DFT (r2SCAN) gives Ti2Mn3O8 [Cmce] a calculated k-mesh bandgap (can be wider than the actual bandgap, values under 0.1 eV given as 0) of 0.00 eV.
PBE+U gives CuFe2Sb2O8 [P-1] a calculated k-mesh bandgap (can be wider than the actual bandgap, values under 0.1 eV given as 0) of 0.70 eV.
DFT (r2SCAN) gives Cd3RhCrO6 [R-3c] a calculated k-mesh bandgap (can be wider than the actual bandgap, values under 0.1 eV given as 0) of 0.18 eV.
DFT (PBE) predicts that Mg6Ni3Cu2Zn2 [I-43m] has a calculated k-mesh bandgap (can be wider than the actual bandgap, values under 0.1 eV given as 0) of 0.00 eV.
DFT (r2SCAN) predicts that Ruddlesden-Popper K3Ni2F7 has a calculated k-mesh bandgap (can be wider than the actual bandgap, values under 0.1 eV given as 0) of 3.27 eV.
PBE+U gives SrGdFe4O7 [P2_1] a calculated k-mesh bandgap (can be wider than the actual bandgap, values under 0.1 eV given as 0) of 1.83 eV.
DFT (r2SCAN) predicts that Sr2Co2VF12 [P-1] has a calculated k-mesh bandgap (can be wider than the actual bandgap, values under 0.1 eV given as 0) of 0.21 eV.
PBE+U predicts that CaCo3Ge4O12 [C2] has a calculated k-mesh bandgap (can be wider than the actual bandgap, values under 0.1 eV given as 0) of 1.85 eV.
PBE+U gives K4Co3O5 [P-1] a calculated k-mesh bandgap (can be wider than the actual bandgap, values under 0.1 eV given as 0) of 1.27 eV.
DFT (PBE) predicts that BaCo4In2Ge4 [I-42m] has a calculated k-mesh bandgap (can be wider than the actual bandgap, values under 0.1 eV given as 0) of 0.25 eV.
DFT (r2SCAN) gives perovskite TlCrO3 a calculated k-mesh bandgap (can be wider than the actual bandgap, values under 0.1 eV given as 0) of 0.31 eV.
PBE+U predicts that Gd5Al2Sb6 [Pbam] has a calculated k-mesh bandgap (can be wider than the actual bandgap, values under 0.1 eV given as 0) of 0.00 eV.